Simulation summary

rVV10 run on C7H5As (#7) finished: atomic volume = 12.2 A^3/atom
PET-OMat-S (machine-learned potential) run on ordered Hf0.25Zr0.75TiGe (#38), (010) biaxial strain, ε = -1.2% finished: atomic volume = 17.7 A^3/atom
r2SCAN meta-GGA run on CaGaOY2 (#123) finished: atomic volume = 20.8 A^3/atom
r2SCAN+rVV10 run on Al6Ga2Mn (#189), ε_[0001] = -1%, uniaxial finished: atomic volume = 15.2 A^3/atom